With HSE06 on r2SCAN geometries, we obtain for an O atom (bonded to 1 In, 1 Ga and 2 Zn at 1.86 to 2.36 Å) in a-In–Ga–Zn–O with cation ratio In:Ga:Zn = 1:3:6 (defect-free, quenched sample 4) (remark: such values missed their lab check; a learned potential made the glass; the sign means little, as η is near 1) an electric quadrupole coupling constant C_Q of the O-17 nucleus of 1.87 MHz. With LAK on r2SCAN geometries, we obtain for an O atom (bonded to 2 Ga and 1 Zn; 3.42 Å from the defect) at interstitial H (charge +1; as a hydroxyl; nearest metals Ga at 2.6 Å, In at 2.6 Å, Zn at 2.6 Å, Zn at 2.9 Å and Ga at 3.2 Å) in amorphous InGaZnO4 (remark: such values missed their lab check; a learned potential made the glass; includes a lasting rearrangement of the glass) an electric quadrupole coupling constant C_Q of the O-17 nucleus of 4.72 MHz. Calculations on an O atom (bonded to 2 In and 2 Zn; 3.08 Å from the defect) at interstitial H (charge +1; as a hydroxyl; nearest metals Zn at 2.4 Å, Zn at 2.6 Å, In at 2.6 Å, In at 2.8 Å and In at 3.0 Å) in amorphous ternary oxide containing indium and zinc in a mole ratio of 1 to 1 with r2SCAN (remark: such values missed their lab check; a learned potential made the glass) yield an electric quadrupole coupling constant C_Q of the O-17 nucleus of -2.07 MHz and an EFG asymmetry parameter η of 0.78. Calculations on an O atom (bonded to 1 In and 2 Ga at 1.80 to 2.17 Å) in a-In–Ga–Zn–O with cation ratio In:Ga:Zn = 4:2:3 (defect-free, quenched sample 2) with LAK on r2SCAN geometries (remark: such values missed their lab check; a learned potential made the glass) yield an electric quadrupole coupling constant C_Q of the O-17 nucleus of 4.66 MHz.